Computed values

Crystal & Space group & Method & Result \\
\hline
Ba2Mo3O10 & C2/m & r2SCAN+rVV10 & cell volume per atom 13.3 Å^3/atom \\
CuZn$_{2}$AlTe$_{4}$ & I$\bar{4}$2m & hybrid DFT (HSE06) & calculated bandgap 2.19 eV \\